First-principles data

compound & symmetry & case & functional & remark & result \\
\hline
Sc$_2$SbSe & R$\bar{3}$m, no. 166 & - & r2SCAN meta-GGA & - & DOS within ~0.4 eV of E$_F$ 0.474 states/eV per atom \\
CuNiSrSi & P$\bar{6}$m2, no. 187 & (11$\bar{2}$0) facet, film thickness 6.1 Å & HISS & - & computed bandgap 0.00 eV \\
VO & P4/nmm & (001) surface, 13.4 Å film & DFT (PBEsol) & - & DOS within ~0.2 eV of E$_F$ 0.875 states/eV per atom; spin polarization ratio near the Fermi energy 26.11 % \\
Hf$_2$ScCaN$_4$ & Imma, no. 74 & neutral V$_{Hf}$ (site 2 of 2), 32-atom cell, μ$_i$ = μ$_i$(pure element) & HSE06 hybrid DFT & doubtful: it includes the strain energy of another functional's geometry & E$_{form}$ 6.92 eV \\
PbGe$_2$F$_6$ & C2/m, no. 12 & (010) facet, film thickness 6.9 Å & HISS+SOC & doubtful: the cells may differ in a second way, such as a distortion that only some of them made, so their differences needn't come from the stated change & computed bandgap 5.61 eV \\
Al$_2$Cu$_4$Rh$_4$Nb$_5$Ti & Fmm2, no. 42 & - & DFT (PBEsol) & - & cell volume per atom 14.7 Å3/atom \\
CoNi3Cu2 & Pmn21 & (100) surface, 4.9 Å film & DFT (PBEsol) & - & workfunction 4.54 eV \\
HfZnLaAs$_3$ & P2$_1$/m, no. 11 & neutral Zn$_{i}$, 24 atoms per supercell & DFT (PBEsol) & - & DOS within ~0.4 eV of E$_F$ 0.254 states/eV per atom \\
Mo$_5$W$_4$ & I4/mmm, no. 139 & (110) facet, film thickness 6.7 Å & r2SCAN meta-GGA & - & average nearest-neighbor distance ⟨d$_{NN}$⟩ 2.673 Å; height difference between the highest and lowest nuclei in the film 4.318 Å; minimum distance between any two atoms 2.666 Å \\
LaSc3N2O3 & Cm & - & DFT (PBEsol) & - & alloy formation enthalpy from the C2/m parent compounds La$_4$N$_2$O$_3$ and Sc$_4$N$_2$O$_3$ 73.29 meV/atom \\
Cu$_3$Sr$_2$O$_5$ & Cmmm, no. 65 & S$_{O}$ (site 2 of 3), 1 out of 20 & DFT-LDA & doubtful: it includes the strain energy of another functional's geometry & substitution energy 2.74 eV \\
CdAuRbS$_2$ & Pcca, no. 54 & (001) facet, film thickness 13.9 Å & HSE06 hybrid DFT & - & valence band maximum below the vacuum level 3.90 eV \\
monoclinic Sr$_2$SiO$_4$ & - & K$_{Sr}$ (8-fold site), 1 out of 8 & DFT (PBEsol) & - & total spin magnetic moment of the cell 0.999 μB; largest atomic spin magnetic moment 0.198 μB \\
monoclinic MnC6N6H8O2 & C2/m, no. 12 & - & r2SCAN meta-GGA & - & largest atomic spin magnetic moment 4.380 μB \\
GaIn$_2$P$_2$As & I$\bar{4}$m2, no. 119 & (100) facet, film thickness 6.1 Å & r2SCAN meta-GGA & - & valence band maximum below the vacuum level 5.20 eV \\
Ba6SeS4 & C2/m & - & PET-OMAD-S (machine-learned potential) & - & isotropic aggregate V$_S$ 2.088 km/s; Debye characteristic temperature from elastic data 211.0 K \\
Al$_2$Ag$_3$Ni$_3$ & Pmm2, no. 25 & - & HSE06 hybrid DFT & - & computed bandgap 0.00 eV \\
GaInCa$_3$ & - & film, in (001) orientation,, ~8 Å slab cut parallel to {110} of the tetragonal parent structure, with Y occupying the outermost Ca sites & r2SCAN meta-GGA & - & computed bandgap 0.00 eV \\
RhBiBr$_6$ & C2, no. 5 & 2D slab, 3 monolayers & PET-OMat-S+D3(BJ) (machine-learned potential) & - & energy of cleavage 0.21 J m⁻² \\
CuAu$_6$Pd & P4/mmm, no. 123 & - & DFT (PBEsol) & - & DOS within ~0.4 eV of E$_F$ 0.322 states/eV per atom \\
AgCuBaO$_2$ & C2/c, no. 15 & - & r2SCAN meta-GGA & - & CBM effective mass 1.29 m0 \\
Ni$_6$Co$_3$Fe$_2$Mn & P2/m, no. 10 & Mo$_{Fe}$, 1 out of 4 & r2SCAN meta-GGA & - & substitution energy 0.70 eV \\
VMg$_5$O$_6$ & C2/m, no. 12 & (010) facet, film thickness 4.5 Å & HSEsol & - & computed bandgap 0.00 eV \\
Zr$_3$Te$_2$Se & Cmcm, no. 63 & - & DFT (PBEsol) & - & DOS within ~0.4 eV of E$_F$ 0.429 states/eV per atom; Voigt–Reuss–Hill shear modulus 67.29 GPa; polycrystalline Young's modulus (Hill) 167.9 GPa; highest Γ-point phonon frequency of the simulation cell 224.4 cm⁻¹; alloy formation enthalpy from the P63/mmc parent compounds ZrTe and ZrSe 36.87 meV/atom; isotropic Poisson ratio (VRH) 0.247 \\
AlIn$_2$Mn$_3$ & P2/m, no. 10 & - & r2SCAN meta-GGA & - & DOS within ~0.4 eV of E$_F$ 0.576 states/eV per atom; spin polarization ratio near the Fermi energy -49.16 %; largest atomic spin magnetic moment 3.681 μB \\
Au2ZnGa2 & P63/mmc & Cd substituting for Au, 1 in 12 & HSE06 hybrid DFT & - & substitution energy 0.80 eV \\
Zr3GeO8 & Fmm2 & Br substituting for O (4-fold site), 1 in 16 & DD-r2SCANH & - & computed maximum bandgap in the neighbourhood of the Fermi energy 3.251 eV; computed E$_{LUMO}$ − E$_{HOMO}$ 2.089 eV; total spin magnetic moment of the cell 1 μB; largest atomic spin magnetic moment 0.319 μB \\
VAgSrTe$_3$ & P2$_1$/m, no. 11 & (001) facet, film thickness 9.4 Å & mBEEF & - & DOS within ~0.2 eV of E$_F$ 0.470 states/eV per atom; spin polarization ratio near the Fermi energy 98.91 %; largest atomic spin magnetic moment 2.346 μB \\
GaSBr & Pmn2$_1$, no. 31 & 2D slab, 3 monolayers & r2SCAN+D3(BJ) & - & valence band maximum below the vacuum level 6.89 eV \\
AlNi$_2$V & P4/mmm, no. 123 & - & DFT (PBEsol) & - & a-axis lattice constant 2.640 Å; lattice parameter c 6.669 Å; volumetric mass density 6.979 g/cc; average nearest-neighbor distance ⟨d$_{NN}$⟩ 2.483 Å; minimum distance between any two atoms 2.463 Å \\
ordered Ge$_{0.75}$Si$_{0.25}$ & Pmc2$_1$, no. 26 & neutral Si$_{Ge}$ (site 3 of 3), 32 atoms per supercell & r2SCAN0 & - & computed maximum bandgap in the neighbourhood of the Fermi energy 1.453 eV; computed E$_{LUMO}$ − E$_{HOMO}$ 1.453 eV \\
TaAsO$_5$ & P4/n, no. 85 & (100) facet, film thickness 10.0 Å & HSE06 hybrid DFT & - & valence band maximum below the vacuum level 8.77 eV \\